Calculated properties

[DFT-PBEsol] 4H-SiC (P63mc): a = 3.078 Å, cell length c = 10.08 Å, mass density = 3.221 g/cc, avg. NN distance r_NN = 1.885 Å, shortest Si–neighbor distance in the first coordination shell = 1.883 Å, distance from Si to its farthest first-shell neighbor = 1.895 Å; vs expt.: a = 3.073, c = 10.05 Å (4H), density = 3.21 g/cm³ (mixed 4H and 6H, ceramic, sintered with 1.5 wt% C added, about 0.6 wt% O in powder)